Computed values

When a 2D form of Ge4STe3 (+1.6% in-plane biaxial strain) is calculated with PBE, the mean nearest-neighbour (NN) spacing is 2.581 Å, the thickness d from the bottommost to the topmost atom is 3.022 Å, the shortest bond length from Ge to its first coordination sphere is 2.404 Å and the longest Ge–X distance (X = first-shell neighbor) is 3.250 Å.